Calculated properties

We ran HSE06 ΔSCF on r2SCAN+rVV10 geometries on an Al atom (bonded to 3 C, and to O and Al of the surface) of intact adsorbed AlEt3 on bare α-Al2O3(0001) (coverage 0.73 per nm²) (remark: not checked against measurements; at best metastable, as a reacted form is lower) and found that its Al 2p3/2 core-level shift relative to Al bonded to 3 C in gas-phase AlEt3 is -0.57 eV.
We ran RPBE ΔSCF on r2SCAN+rVV10 geometries on a surface Al atom (bonded to 6 Ru and 4 Al, and to I and Ti of the adsorbate; 0.1 Å below the adsorbate-free surface's top heavy atom; one of 2 alike) beside reacted TiI4 (split into I3Ti (on Al and Ru) and I (on Al and Ru)) on pristine RuAl (110) facet (surface coverage 1.00 nm⁻²) (remark: its lab check passed, but had no case like this; other products may be lower) and found that its Al 2p3/2 CLS relative to the substrate component is 0.37 eV.
When a surface Al atom (bonded to 6 Ni and 2 Al, and to Cl of the adsorbate; 0.2 Å above the adsorbate-free surface's top heavy atom) beside intact adsorbed AlMe2Cl on pristine NiAl (110) facet (surface coverage 1.08 nm⁻²) is calculated with RPBE ΔSCF on r2SCAN+rVV10 geometries (remark: its lab check passed, but had no case like this), the Al 2p3/2 CLS relative to the substrate component is 0.44 eV.
When an Al atom (bonded to 3 C, and to O of the surface) of intact adsorbed AlEt3 on amorphous SiO2 with 4.1 OH per nm² (coverage 0.69 per nm²) is calculated with HSE06 ΔSCF on r2SCAN+rVV10 geometries (remark: not checked against measurements; one small patch, and a learned potential made the glass; the surface is metastable, as it has a lower form; at best metastable, as a reacted form is lower), the Al 2p3/2 core-level shift relative to Al bonded to 3 C in gas-phase AlEt3 is -1.24 eV.